According to PBEsol, platinum replacing tin in stannite Cu<sub>2</sub>CdSnS<sub>4</sub> (substituted fraction x = 1/5) has a substitution energy of 1.67 eV.

According to LDA, Cl substituting for S in Ag2CuSbS4 (space group I-42m) (1 in 16) (remark: doubtful: it includes the strain energy of another functional's geometry) has a substitution energy of -0.87 eV.

At the HSE06 level, Pb substituting for In (site 1 of 2) in InAlP2 (space group Aem2) (1 in 8) (remark: doubtful: it includes the strain energy of another functional's geometry) shows a substitution energy of 1.85 eV.

According to vdW-DF3-opt2, Bi substituting for Mo in WMoS2Te2 (space group P21/m) (1 in 4) (remark: doubtful: it includes the strain energy of another functional's geometry) has a substitution energy of 3.40 eV.

According to HSE06, copper replacing rhodium in Ru<sub>5</sub>Rh<sub>2</sub>Al<sub>7</sub> (space group P2/m) (substituted fraction x = 1/4) (remark: doubtful: it includes the strain energy of another functional's geometry) has a substitution energy of 1.28 eV.

At the r2SCAN level, arsenic replacing antimony in Ca<sub>2</sub>BiSbO<sub>6</sub> (space group R-3) (substituted fraction x = 1/4) shows a substitution energy of 1.27 eV.

At the r2SCAN level, yttrium replacing calcium in CaBiO<sub>2</sub>I (space group I4mm) (substituted fraction x = 1/5) shows a substitution energy of -0.28 eV.

According to PBEsol, zirconium replacing lanthanum in LaAu<sub>3</sub>As<sub>2</sub> (space group P-1) (substituted fraction x = 1/4) has a substitution energy of 2.21 eV.

At the LDA level, thallium replacing lead (site 4 of 4) in Pb<sub>4</sub>Sn<sub>2</sub>S<sub>3</sub>Se<sub>3</sub> (space group P1) (substituted fraction x = 1/8) (remark: doubtful: it includes the strain energy of another functional's geometry) shows a substitution energy of 0.49 eV.

According to MS-B86bl, iridium replacing silicon in beta-Si<sub>3</sub>N<sub>4</sub> (substituted fraction x = 1/18) has a substitution energy of 7.91 eV.

At the r2SCAN level, lanthanum replacing tantalum in TaMoN (space group P4/nmm) (substituted fraction x = 1/8) shows a substitution energy of 1.71 eV.

According to GAM, V substituting for Mn in MgMnAu2 (space group P4/mmm) (1 in 8) (remark: doubtful: it includes the strain energy of another functional's geometry) has a substitution energy of 1.09 eV.

At the HSE06 level, barium replacing lanthanum in LaTi<sub>2</sub>Rh<sub>2</sub> (space group I4/mmm) (substituted fraction x = 1/5) shows a substitution energy of 1.42 eV.

According to PBEsol, zirconium replacing scandium (site 2 of 4) in YSc<sub>4</sub>InN<sub>6</sub> (space group Pm) (substituted fraction x = 1/16) has a substitution energy of -0.10 eV.

According to N12, platinum replacing gold (10-fold site) in Au<sub>2</sub>Cu<sub>2</sub>Sn (space group I4mm) (substituted fraction x = 1/10) (remark: doubtful: it includes the strain energy of another functional's geometry) has a substitution energy of -0.37 eV.

According to PBEsol, B substituting for C in Sc3InC (space group R-3m) (1 in 7) has a substitution energy of 1.71 eV.

According to r2SCAN, carbon replacing nitrogen (next to 1 Ti and 5 Zr) in Zr<sub>3</sub>TiN<sub>4</sub> (space group I4/mmm) (substituted fraction x = 1/16) has a substitution energy of 1.48 eV.

According to r2SCAN+D3(BJ)+SOC, bismuth replacing tellurium in ZrNbSe<sub>2</sub>Te<sub>2</sub> (space group P2/m) (substituted fraction x = 1/8) (remark: doubtful: it includes the strain energy of another functional's geometry) has a substitution energy of 1.31 eV.

According to HSE06, hafnium replacing niobium in TaNbMo<sub>6</sub> (space group P4/mmm) (substituted fraction x = 1/4) (remark: doubtful: it includes the strain energy of another functional's geometry) has a substitution energy of 0.47 eV.

According to r2SCAN, titanium replacing vanadium in VW<sub>2</sub>B<sub>2</sub> (space group P4/mbm) (substituted fraction x = 1/6) has a substitution energy of -0.08 eV.

According to MS-PBEl, bromine replacing oxygen (3-fold site) in fergusonite GdNbO<sub>4</sub> (substituted fraction x = 1/16) (remark: doubtful: it includes the strain energy of another functional's geometry) has a substitution energy of 5.39 eV.

At the r2SCAN level, H substituting for O (site 3 of 8) in SiO2 (space group P1) (1 in 32) (remark: doubtful: it includes the strain energy of another functional's geometry) shows a substitution energy of 6.76 eV.

According to r2SCAN+D3(BJ), cadmium replacing copper in CuHgF<sub>5</sub> (space group C2/m) (substituted fraction x = 1/4) has a substitution energy of -0.58 eV.

According to PBEsol, chlorine replacing oxygen (site 4 of 4) in Ba<sub>2</sub>ZnSi<sub>2</sub>O<sub>7</sub> (space group C2/c) (substituted fraction x = 1/14) has a substitution energy of 4.79 eV.

According to AM05, Br substituting for Te (site 5 of 6) in Mg2Cd5STe6 (space group Cm) (1 in 12) (remark: doubtful: it includes the strain energy of another functional's geometry) has a substitution energy of 0.43 eV.

According to PET-OMat-S (machine-learned potential), cadmium replacing gallium (8-fold site) in Ti<sub>4</sub>VGa<sub>3</sub> (space group I4/mmm) (substituted fraction x = 1/12) has a substitution energy of 1.51 eV.

According to r2SCAN+rVV10, aluminum replacing sulfur in GaS (space group R-3m) (substituted fraction x = 1/26) has a substitution energy of 4.50 eV.

At the HSE06 level, palladium replacing copper in IrCoCuSi (space group F-43m) (substituted fraction x = 1/8) shows a substitution energy of 1.14 eV.

At the r2SCAN level, phosphorus replacing selenium in CdInAlSe<sub>4</sub> (space group I-4) (substituted fraction x = 1/20) shows a substitution energy of 2.01 eV.

According to PBEsol, copper replacing platinum (next to 4 Pd and 8 Pt) in MoPt<sub>6</sub>Pd (space group P4/mmm) (substituted fraction x = 1/24) has a substitution energy of 0.21 eV.

According to rev-vdW-DF2, strontium replacing sodium in NaBeAs (space group P6<sub>3</sub>/mmc) (substituted fraction x = 1/8) (remark: doubtful: it includes the strain energy of another functional's geometry) has a substitution energy of -0.52 eV.

At the LDA level, gold replacing platinum (site 1 of 4) in Pt<sub>9</sub>Zn<sub>2</sub>Sn (space group P4/mmm) (substituted fraction x = 1/18) (remark: doubtful: it includes the strain energy of another functional's geometry) shows a substitution energy of 0.46 eV.